4H-SiC, titanium atom occupying a silicon lattice site complexed with the carbon self-interstitial, 4H polytype, charge 0, on the Si site with 4 C at 1.88 to 1.89 Å and the C site with 4 Si at 1.89 Å, atom: C with 1 C at 1.34 Å, 1 Si at 1.73 Å and 1 Ti at 2.01 Å, part of the defect; r2SCAN ΔSCF (remark: such values missed their lab check); initial-state part of the C 1s shift (relative to the mean over C's sites in the perfect crystal) 0.80 eV